Calculated properties

[PET-OMAD-S (machine-learned potential)] tetragonal IrCuAl4 [I422]: C44 = 20.93 GPa, Poisson's ratio (Voigt–Reuss–Hill average) = 0.437
[PBEsol] tetragonal Sc2InN3 [I4/mmm], uniaxial strain ∥ [001]: -1.2%: GH = 134.2 GPa, E_VRH = 330.6 GPa, C11 = 392.3 GPa, C12 = 81.64 GPa, C13 = 129.9 GPa